r2SCAN run on trigonal Np1 O6 Sr1 Y1 (P-31c) finished: electron DOS effective mass = 36 m₀, effective conduction band density of states (300 K) = 5.5e+21 cm^-3, energy separation to the next conduction band = 0.00 eV, hole eff. mass = 5.1 m₀, density-of-states mass md* for holes = 8.0 m₀, valence band effective density of states Nv at 300 K = 5.7e+20 cm^-3
r2SCAN+rVV10 run on monoclinic C10H10N4NiS4 (C2/c) finished: electron DOS effective mass = 27 m₀, effective conduction band density of states (300 K) = 3.5e+21 cm^-3, energy separation to the next conduction band = 0.00 eV, hole eff. mass = 7.0 m₀, density-of-states mass md* for holes = 5.6 m₀, valence band effective density of states Nv at 300 K = 3.3e+20 cm^-3
r2SCAN run on ZnInAlF6 (Imma) finished: electron DOS effective mass = 2.4 m₀, effective conduction band density of states (300 K) = 9.4e+19 cm^-3, energy separation to the next conduction band = 0.67 eV, hole eff. mass = 8.7 m₀, density-of-states mass md* for holes = 12 m₀, valence band effective density of states Nv at 300 K = 1.1e+21 cm^-3
r2SCAN+rVV10 run on monoclinic Br5 Cd1 Rb1 Sr1 (C2/c) finished: electron DOS effective mass = 0.44 m₀, effective conduction band density of states (300 K) = 7.3e+18 cm^-3, energy separation to the next conduction band = 0.75 eV, hole eff. mass = 3.6 m₀, density-of-states mass md* for holes = 3.3 m₀, valence band effective density of states Nv at 300 K = 1.5e+20 cm^-3
r2SCAN run on monoclinic Er1 K3 O12 S3 (Pc) finished: electron DOS effective mass = 0.65 m₀, effective conduction band density of states (300 K) = 1.3e+19 cm^-3, energy separation to the next conduction band = 0.45 eV, density-of-states mass md* for holes = 15 m₀, valence band effective density of states Nv at 300 K = 1.5e+21 cm^-3, energy spacing of the two uppermost valence bands = 0.00 eV
r2SCAN run on Li2HfZrPt2Ga2 (P-4m2) finished: electron DOS effective mass = 3.4 m₀, effective conduction band density of states (300 K) = 1.6e+20 cm^-3, energy separation to the next conduction band = 0.00 eV, hole eff. mass = 0.74 m₀, density-of-states mass md* for holes = 4.9 m₀, valence band effective density of states Nv at 300 K = 2.7e+20 cm^-3
r2SCAN run on monoclinic PdAsO4·H2O (C2/c) finished: electron DOS effective mass = 8.3 m₀, effective conduction band density of states (300 K) = 6e+20 cm^-3, energy difference from the first conduction band to the next with the same spin = 0.00 eV, hole eff. mass = 4.2 m₀, density-of-states mass md* for holes = 7.5 m₀, valence band effective density of states Nv at 300 K = 5.2e+20 cm^-3
r2SCAN+U+rVV10 run on monoclinic Cl4 Cr1 In1 (C2/c) finished: electron DOS effective mass = 3.6 m₀, effective conduction band density of states (300 K) = 1.7e+20 cm^-3, energy difference from the first conduction band to the next with the same spin = 0.01 eV, exchange splitting between the conduction band minima of the two spin channels = 1.07 eV, hole eff. mass = 2.1 m₀, density-of-states mass md* for holes = 2.3 m₀
r2SCAN run on CsAl3P6O20 (Aea2) finished: electron DOS effective mass = 0.52 m₀, effective conduction band density of states (300 K) = 9.5e+18 cm^-3, energy separation to the next conduction band = 0.97 eV, hole eff. mass = 5.2 m₀, density-of-states mass md* for holes = 4.8 m₀, valence band effective density of states Nv at 300 K = 2.6e+20 cm^-3
r2SCAN run on CaMg(PO4)F (C2/c) finished: electron DOS effective mass = 0.51 m₀, effective conduction band density of states (300 K) = 9.2e+18 cm^-3, energy separation to the next conduction band = 0.92 eV, hole eff. mass = 7.0 m₀, density-of-states mass md* for holes = 13 m₀, valence band effective density of states Nv at 300 K = 1.1e+21 cm^-3
r2SCAN+U run on rhombohedral Cs4 F12 Fe2 K1 Li1 (R-3m) finished: electron DOS effective mass = 47 m₀, effective conduction band density of states (300 K) = 8.2e+21 cm^-3, energy difference from the first conduction band to the next with the same spin = 0.00 eV, density-of-states mass md* for holes = 39 m₀, valence band effective density of states Nv at 300 K = 6.2e+21 cm^-3, valence-band separation Ev1 − Ev2 within the VBM spin channel = 0.00 eV
r2SCAN+rVV10 run on monoclinic Br2 I1 Li1 Sr1 (P21/m) finished: electron DOS effective mass = 0.49 m₀, effective conduction band density of states (300 K) = 8.6e+18 cm^-3, energy separation to the next conduction band = 0.18 eV, hole eff. mass = 8.9 m₀, density-of-states mass md* for holes = 13 m₀, valence band effective density of states Nv at 300 K = 1.2e+21 cm^-3
r2SCAN run on rhombohedral BiCm3Sn4O14 (R-3m) finished: electron DOS effective mass = 0.31 m₀, effective conduction band density of states (300 K) = 4.4e+18 cm^-3, energy difference from the first conduction band to the next with the same spin = 1.04 eV, exchange splitting between the conduction band minima of the two spin channels = 0.05 eV, hole eff. mass = 2.6 m₀, density-of-states mass md* for holes = 2.9 m₀
r2SCAN run on CsMoO3(IO3) (Pna21) finished: electron DOS effective mass = 4.7 m₀, effective conduction band density of states (300 K) = 2.6e+20 cm^-3, energy separation to the next conduction band = 0.00 eV, hole eff. mass = 3.3 m₀, density-of-states mass md* for holes = 4.1 m₀, valence band effective density of states Nv at 300 K = 2.1e+20 cm^-3
r2SCAN+U run on rhombohedral K1 Mn1 O9 P3 (R3) finished: electron DOS effective mass = 0.55 m₀, effective conduction band density of states (300 K) = 1e+19 cm^-3, energy difference from the first conduction band to the next with the same spin = 1.09 eV, hole eff. mass = 30 m₀, density-of-states mass md* for holes = 17 m₀, valence band effective density of states Nv at 300 K = 1.7e+21 cm^-3
r2SCAN run on orthorhombic Hf3 Li14 O14 Rb2 (Immm) finished: electron DOS effective mass = 0.80 m₀, effective conduction band density of states (300 K) = 1.8e+19 cm^-3, energy separation to the next conduction band = 0.27 eV, hole eff. mass = 3.0 m₀, density-of-states mass md* for holes = 4.9 m₀, valence band effective density of states Nv at 300 K = 2.7e+20 cm^-3
r2SCAN run on tetragonal Ag2 Ce1 La1 O2 Se2 (P4mm) finished: electron DOS effective mass = 0.31 m₀, effective conduction band density of states (300 K) = 4.2e+18 cm^-3, energy difference from the first conduction band to the next with the same spin = 0.55 eV, density-of-states mass md* for holes = 20 m₀, valence band effective density of states Nv at 300 K = 2.2e+21 cm^-3, valence-band separation Ev1 − Ev2 within the VBM spin channel = 1.49 eV
r2SCAN+rVV10 run on monoclinic C12H9Cl2CuN3S (Cc) finished: electron DOS effective mass = 3.3 m₀, effective conduction band density of states (300 K) = 1.5e+20 cm^-3, energy difference from the first conduction band to the next with the same spin = 0.01 eV, exchange splitting between the conduction band minima of the two spin channels = 0.96 eV, hole eff. mass = 4.4 m₀, density-of-states mass md* for holes = 4.2 m₀
r2SCAN+rVV10 run on trigonal F2 O6 P2 Te1 (P-3) finished: electron DOS effective mass = 2.7 m₀, effective conduction band density of states (300 K) = 1.1e+20 cm^-3, energy separation to the next conduction band = 0.16 eV, hole eff. mass = 3.5 m₀, density-of-states mass md* for holes = 3.7 m₀, valence band effective density of states Nv at 300 K = 1.8e+20 cm^-3
r2SCAN+rVV10 run on monoclinic Dy2 K2 Pa1 S6 (C2/m) finished: electron DOS effective mass = 1.6 m₀, effective conduction band density of states (300 K) = 5.3e+19 cm^-3, energy difference from the first conduction band to the next with the same spin = 0.06 eV, exchange splitting between the conduction band minima of the two spin channels = 0.11 eV, hole eff. mass = 44 m₀, density-of-states mass md* for holes = 11 m₀
r2SCAN run on tetragonal Ca1 F8 Ra3 (I4/mmm) finished: electron DOS effective mass = 0.52 m₀, effective conduction band density of states (300 K) = 9.3e+18 cm^-3, energy separation to the next conduction band = 0.87 eV, hole eff. mass = 4.3 m₀, density-of-states mass md* for holes = 11 m₀, valence band effective density of states Nv at 300 K = 9.7e+20 cm^-3
r2SCAN run on tetragonal Cu2 Dy1 Gd1 O2 Se2 (P4mm) finished: electron DOS effective mass = 0.28 m₀, effective conduction band density of states (300 K) = 3.8e+18 cm^-3, energy difference from the first conduction band to the next with the same spin = 0.45 eV, hole eff. mass = 0.85 m₀, density-of-states mass md* for holes = 2.4 m₀, valence band effective density of states Nv at 300 K = 9.2e+19 cm^-3
r2SCAN run on Na2BiInO4 (P2/m) finished: electron DOS effective mass = 1.0 m₀, effective conduction band density of states (300 K) = 2.6e+19 cm^-3, energy separation to the next conduction band = 0.67 eV, hole eff. mass = 2.3 m₀, density-of-states mass md* for holes = 4.2 m₀, valence band effective density of states Nv at 300 K = 2.1e+20 cm^-3
r2SCAN+rVV10 run on rhombohedral Cu1 K2 Rb3 Sb2 (R-3m) finished: electron DOS effective mass = 0.22 m₀, effective conduction band density of states (300 K) = 2.6e+18 cm^-3, energy separation to the next conduction band = 1.14 eV, hole eff. mass = 2.2 m₀, density-of-states mass md* for holes = 4.4 m₀, valence band effective density of states Nv at 300 K = 2.3e+20 cm^-3